Simulation summary

formula; case; theory; remark; work function [eV]
CoVS2Br2; free-standing 2D crystal; DFT (LDA); doubtful; 5.1
SbVTe4; free-standing 2D crystal; DFT (LDA); -; 5.2
ordered TiTe1.5S0.5; free-standing 2D crystal; DFT-PBEsol; -; 5.0
TaS2; free-standing 2D crystal; WC; -; 5.1
HfZrSe2Te2; free-standing 2D crystal; DFT-PBE; -; 4.8
Ta2SiSe2; free-standing 2D crystal, lattice fixed to that of Ta2SiS2; MS2; -; 4.8
SnZrS2Se2; free-standing 2D crystal; DFT (LDA); doubtful; 6.2
GeIn2Te4; free-standing 2D crystal, biaxial in-plane strain ε = +0.75%; DFT-PBEsol; -; 5.2
NbWS4; free-standing 2D crystal, biaxial in-plane strain ε = +2%; rSCAN; -; 6.2
TiSTe; free-standing 2D crystal; DFT (r2SCAN); -; 5.1
TiSSe; free-standing 2D crystal, in-plane uniaxial ε = +2.4%, ⊥ shortest lattice translation; LDA+SOC; -; 5.7
Sn3SSe3Te2; free-standing 2D crystal; DFT (LDA); doubtful; 5.8
RuFeBr6; free-standing 2D crystal, biaxial in-plane strain ε = +0.8%; DFT-PBE; doubtful; 5.7
VNbS4; sheet, +1% biaxial strain in its plane; DFT-PBEsol; doubtful; 6.0
MoReS4; sheet, -0.5% uniaxial strain along a shortest lattice vector; DFT (LDA); -; 4.8
Ga2Te3; free-standing 2D crystal; hybrid DFT (HSE06); doubtful: this k-mesh is coarse for a metal; 5.3